Calculations on the reaction Ru(CH2CHCH2)2(cod)* → Ru(CH2CHCH2)(cod)* + CH2CHCH2* on Ru(0001) precovered with 1.9 CH2CHCH2 per nm² (1.59 nm² cell, cod: 1,5-cyclooctadiene) with optB88-vdW//rev-vdW-DF2 (remark: the same calculation in rev-vdW-DF2 missed its lab check on clean surfaces' barriers; the path may rise further; a lower path may have been missed; only an estimate, as no saddle converged) yield an activation energy from the adsorbed reactant of 0.54 eV. With rev-vdW-DF2, we obtain for *Mo(CH2CHCHCH2)3 → *Mo(CH2CHCHCH2)2(CH2CHCHCH) + *H on Mo(110) predosed with hydrogen to 11.4 atoms nm⁻² (cell cross-section 1.75 nm^2) (remark: this method missed its lab check on clean surfaces' barriers; the barrier may be far too high, as the path may not begin at the reactant's lowest pose) an activation energy from the adsorbed reactant of 1.07 eV and an E_a,app (from the gas-phase reactant) of -2.12 eV. Calculations on the reaction Al(CH3CH(CH2)CH3)3* → Al(CH3CH(CH2)CH3)2* + CH3CH(CH2)CH3* on Al-terminated RuAl(100) precovered with 1.2 dmbd per nm² (1.61 nm² cell, dmbd: 2,3-dimethylbutadiene) with RPBE//rev-vdW-DF2 (remark: the reactant is unbound in this method, so this means little) yield an activation energy from the adsorbed reactant of 1.80 eV. Calculations on the reaction HI* → H* + I* on Ir(111) precovered with 2.5 Me-amd per nm² (1.61 nm² cell, Me-amd: N,N'-dimethylacetamidinate) with optB88-vdW//rev-vdW-DF2 (remark: the same calculation in rev-vdW-DF2 missed its lab check on clean surfaces' barriers; the saddle is mainly another motion than the bond's breaking) yield an activation energy from the adsorbed reactant of 0.24 eV and a reverse E_a relative to isolated adsorbed products of 1.83 eV. With r2SCAN+rVV10//rev-vdW-DF2, we obtain for the reaction Rh(C2H4)2(acac)* → Rh(C2H4)(acac)* + C2H4* on Rh(111) precovered with 11.4 Al per nm² (1.57 nm² cell, acac: acetylacetonate) (remark: the same calculation in rev-vdW-DF2 missed its lab check on clean surfaces' barriers; the surface itself rearranges; it may split as it lands; the layer has a lower arrangement that the search missed; the barrier may be far too high, as the path may not begin at the reactant's lowest pose; the energy of spin polarization is rev-vdW-DF2's; the search may have missed a lower arrangement of the layer; the slab's lower magnetic state isn't used) an activation energy from the adsorbed reactant of 1.21 eV.